Calculated properties

With SevenNet-l3i5 (machine-learned potential), we obtain for Mg2Sn3O8 [C2/m] an average volume per atom of 13 Å^3/atom. Calculations on Ti3In3Al2 [P-62m] with SevenNet-l3i5 (machine-learned potential) yield an average volume per atom of 19 Å^3/atom.